DFT results

Ti<sub>7</sub>C<sub>2</sub>N<sub>5</sub>(001) (space group C2/m), 13.2 Å slab; DFT-PBEsol; mean nearest-neighbor separation: 2.030 angstrom; separation of the film's two opposite outermost atomic planes: 12.22 angstrom; minimum atomic pair distance r<sub>min</sub>: 1.927 angstrom
wurtzite CdSe(10-10) (space group P6<sub>3</sub>mc), 11.2 Å slab; DFT-PBEsol; mean nearest-neighbor separation: 2.589 angstrom; separation of the film's two opposite outermost atomic planes: 9.216 angstrom; minimum atomic pair distance r<sub>min</sub>: 2.523 angstrom
LiNiO<sub>2</sub>(001) (space group I4<sub>1</sub>/amd), 8.3 Å slab; DFT-PBE; mean nearest-neighbor separation: 1.934 angstrom; separation of the film's two opposite outermost atomic planes: 6.782 angstrom; minimum atomic pair distance r<sub>min</sub>: 1.887 angstrom
ZrHfO4 (space group P21/m), (010) surface, 5.2 Å film; DFT-PBEsol; mean nearest-neighbor separation: 2.006 angstrom; separation of the film's two opposite outermost atomic planes: 3.649 angstrom; minimum atomic pair distance r<sub>min</sub>: 1.955 angstrom
In<sub>3</sub>Al<sub>2</sub>P<sub>4</sub>As(11-20) (space group R3m), 4.0 Å slab; DFT (LDA); mean nearest-neighbor separation: 2.376 angstrom; separation of the film's two opposite outermost atomic planes: 2.934 angstrom; minimum atomic pair distance r<sub>min</sub>: 2.286 angstrom
Sc<sub>2</sub>VN<sub>3</sub>(10-10) (space group P-3m1), 8.0 Å slab; DFT-PBE; mean nearest-neighbor separation: 2.043 angstrom; separation of the film's two opposite outermost atomic planes: 6.851 angstrom; minimum atomic pair distance r<sub>min</sub>: 1.856 angstrom
MgCdS<sub>2</sub>(11-20) (space group R-3m), 15.2 Å slab; DFT-r2SCAN; mean nearest-neighbor separation: 2.557 angstrom; separation of the film's two opposite outermost atomic planes: 13.33 angstrom; minimum atomic pair distance r<sub>min</sub>: 2.423 angstrom
Ti<sub>3</sub>CoPd<sub>2</sub>Ge<sub>3</sub>(110) (space group Amm2), 5.3 Å slab; DFT-PBE; mean nearest-neighbor separation: 2.448 angstrom; separation of the film's two opposite outermost atomic planes: 4.979 angstrom; minimum atomic pair distance r<sub>min</sub>: 2.305 angstrom
TiNbSi4 (space group F222), (110) surface, 8.3 Å film; DFT-PBEsol; mean nearest-neighbor separation: 2.497 angstrom; separation of the film's two opposite outermost atomic planes: 7.487 angstrom; minimum atomic pair distance r<sub>min</sub>: 2.438 angstrom
rock-salt BaSe(001), 16.7 Å slab; DFT-r2SCAN; mean nearest-neighbor separation: 3.278 angstrom; separation of the film's two opposite outermost atomic planes: 13.23 angstrom; minimum atomic pair distance r<sub>min</sub>: 3.250 angstrom
monoclinic CoGe(100) (space group C2/m), 5.7 Å slab; DFT-PBEsol; mean nearest-neighbor separation: 2.334 angstrom; separation of the film's two opposite outermost atomic planes: 4.335 angstrom; minimum atomic pair distance r<sub>min</sub>: 2.278 angstrom
TiNiSi<sub>2</sub>(100) (space group Pmn2<sub>1</sub>), 9.5 Å slab; DFT-PBEsol; mean nearest-neighbor separation: 2.381 angstrom; separation of the film's two opposite outermost atomic planes: 7.848 angstrom; minimum atomic pair distance r<sub>min</sub>: 2.288 angstrom